| formula | case | theory | remark | result |
|---|---|---|---|---|
| gaseous [InMe2(vinyl)]2 | - | PBE0-D3(BJ) | - | permanent electric dipole moment 0.01 D; highest occupied molecular orbital eigenvalue, ε$_{HOMO}$ -6.96 eV; computed HOMO/LUMO gap, ΔE$_H$-L 5.95 eV; zero-point vibrational energy (ZPVE) 593.3 kJ mol⁻¹; standard entropy S° at 298 K 607 J/(mol K); calculated harmonic wavenumber of the strongest IR absorption band 711 cm-1 |
| gaseous Ti(C12H24N3)2Cl2 (C12H24N3 has SMILES CC(C)N=C([N-]C(C)C)N1CCCCC1) | from the crystal with space group P-1, 2 formula units per primitive cell | rev-vdW-DF2 | - | dipole moment magnitude 8.00 D; average length of the Ti–Cl bonds 2.299 Å; average length of the Ti–N bonds 2.098 Å |
| gaseous Ru(CH3C(CH2)CHC(CH2)CH2)(EtCp) | - | ωB97X-D3(BJ) | - | magnitude of the dipole moment 1.29 D |
| gaseous GeMe(vinyl) | name: methyl(vinyl)germanium | ωB97M-V without VV10//ωB97X-D3(BJ) | - | permanent electric dipole moment 0.83 D |
| Si–Re pair (neutral atoms, isolated) | lowest state identified, negative values mean the rhenium end is negative | scalar-relativistic r2SCAN | - | dipole at 0.6 Å internuclear separation 1.61 D; dipole at 0.7 Å internuclear separation 0.85 D; dipole at 0.8 Å internuclear separation 0.53 D; dipole at 0.9 Å internuclear separation 0.84 D; dipole at 1 Å internuclear separation 1.25 D; dipole at 1.1 Å internuclear separation 1.52 D |
| gaseous Ru(cyclo[C(CH(CH3)2)CHCHC(CH2)CHCH])(chd) | chd: 1,3-cyclohexadiene | ωB97X-D3(BJ) | - | magnitude of the dipole moment 2.10 D |
| gaseous IrF2 | - | PBE0-D3(BJ) | - | permanent electric dipole moment 0.00 D; highest occupied molecular orbital eigenvalue, ε$_{HOMO}$ -7.79 eV; computed HOMO/LUMO gap, ΔE$_H$-L 2.87 eV; zero-point vibrational energy (ZPVE) 10.4 kJ mol⁻¹; standard entropy S° at 298 K 275 J/(mol K); calculated harmonic wavenumber of the strongest IR absorption band 700 cm-1 |
| Sn–Au pair (neutral atoms, isolated) | lowest state identified, negative values mean the gold end is negative | scalar-relativistic r2SCAN | - | dipole at 0.9 Å internuclear separation -1.35 D; dipole at 1 Å internuclear separation -0.80 D; dipole at 1.1 Å internuclear separation -0.20 D; dipole at 1.2 Å internuclear separation -1.29 D; dipole at 1.3 Å internuclear separation -0.96 D; dipole at 1.4 Å internuclear separation -0.72 D |
| gaseous ReBr | - | PBE0-D3(BJ) | a ground state's spin is unsure | permanent electric dipole moment 2.31 D; highest occupied molecular orbital eigenvalue, ε$_{HOMO}$ -5.41 eV; computed HOMO/LUMO gap, ΔE$_H$-L 2.05 eV; zero-point vibrational energy (ZPVE) 1.7 kJ mol⁻¹; standard entropy S° at 298 K 275 J/(mol K); calculated harmonic wavenumber of the strongest IR absorption band 284 cm-1 |
| gaseous MoCl4(NEt2) | name: tetrachloro(diethylamido)molybdenum | ωB97M-V without VV10//ωB97X-D3(BJ) | - | permanent electric dipole moment 6.70 D |
| an isolated pair of neutral Cu and Rb atoms | lowest electronic state found, positive if the Rb end is positive | scalar-relativistic r2SCAN | - | dipole at 1.2 Å internuclear separation 5.16 D; dipole at 1.3 Å internuclear separation 5.48 D; dipole at 1.4 Å internuclear separation 5.71 D; dipole at 1.5 Å internuclear separation 5.87 D; dipole at 1.6 Å internuclear separation 5.98 D; dipole at 1.8 Å internuclear separation 6.19 D |
| P–Xe pair (neutral atoms, isolated) | lowest state identified, negative values mean the xenon end is negative | scalar-relativistic r2SCAN | - | dipole at 0.6 Å internuclear separation 1.14 D; dipole at 0.7 Å internuclear separation 3.48 D; dipole at 0.8 Å internuclear separation 3.03 D; dipole at 0.9 Å internuclear separation 3.42 D; dipole at 1 Å internuclear separation 2.41 D; dipole at 1.1 Å internuclear separation 2.00 D |
| gaseous WF5(OiPr) | - | PBE0-D3(BJ) | - | permanent electric dipole moment 5.51 D; highest occupied molecular orbital eigenvalue, ε$_{HOMO}$ -9.95 eV; computed HOMO/LUMO gap, ΔE$_H$-L 6.47 eV; zero-point vibrational energy (ZPVE) 290.4 kJ mol⁻¹; standard entropy S° at 298 K 477 J/(mol K); calculated harmonic wavenumber of the strongest IR absorption band 684 cm-1 |
| gaseous YCl3(PH3) | - | PBE0-D3(BJ) | - | permanent electric dipole moment 4.00 D; highest occupied molecular orbital eigenvalue, ε$_{HOMO}$ -8.69 eV; computed HOMO/LUMO gap, ΔE$_H$-L 7.06 eV; zero-point vibrational energy (ZPVE) 77.4 kJ mol⁻¹; standard entropy S° at 298 K 422 J/(mol K); calculated harmonic wavenumber of the strongest IR absorption band 372 cm-1 |
| an isolated pair of neutral Be and Ti atoms | lowest electronic state found, positive if the Ti end is positive | scalar-relativistic r2SCAN | - | dipole at 0.07 Å internuclear separation 1.62 D; dipole at 0.1 Å internuclear separation 1.44 D; dipole at 0.125 Å internuclear separation 1.27 D; dipole at 0.15 Å internuclear separation 1.09 D; dipole at 0.2 Å internuclear separation 0.84 D; dipole at 0.25 Å internuclear separation 0.68 D |
| gaseous RuH(cymene)(SiH3) | cymene: p-cymene | ωB97X-D3(BJ) | - | magnitude of the dipole moment 3.24 D |